Computed values

SnBaGe3O9 (space group P-6c2, hexagonal), holes / r2SCAN + spin-orbit coupling / absolute Seebeck coefficient S(T = 600 K) at doping level N = 1e+18 cm⁻³: 779 uV/K / absolute Seebeck coefficient S(T = 600 K) at doping level N = 1e+19 cm⁻³: 581 uV/K / absolute Seebeck coefficient S(T = 600 K) at doping level N = 1e+20 cm⁻³: 382 uV/K / absolute Seebeck coefficient S(T = 600 K) at doping level N = 1e+21 cm⁻³: 183 uV/K
ordered ZrSe0.5S1.5 (space group Pmn2_1, orthorhombic), electrons / r2SCAN + spin-orbit coupling (remark: The undoped crystal's own electrons and holes change the coefficient by 10 μV/K or more up to 10¹⁸ per cm³ at 900 K, and the second set's often at heavier doping and lower temperature too. Those values hang on the gap, and on giving electrons and holes the same relaxation time. r2SCAN usually makes a gap too narrow. HSE06 gives these bands a gap of 1.45 eV) / absolute Seebeck coefficient S(T = 600 K) at doping level N = 1e+18 cm⁻³: -728 uV/K / absolute Seebeck coefficient S(T = 600 K) at doping level N = 1e+19 cm⁻³: -530 uV/K / absolute Seebeck coefficient S(T = 600 K) at doping level N = 1e+20 cm⁻³: -334 uV/K / absolute Seebeck coefficient S(T = 600 K) at doping level N = 1e+21 cm⁻³: -154 uV/K